Simulation summary

## BaTa2Se3S3 [Cm]
r²SCAN results
remark: doubtful: the cell and its end members may not have kept one structure
enthalpy of mixing ΔH_mix from the C2/m end members BaTa2S6 and BaTa2Se6: -11.20 meV atom⁻¹

## Ta2BaSe5S [No. 8]
vdW-DF3-opt1 results
remark: doubtful: it includes the strain energy of another functional's geometry
enthalpy of mixing ΔH_mix from the C2/m end members BaTa2S6 and BaTa2Se6: 3.999 meV atom⁻¹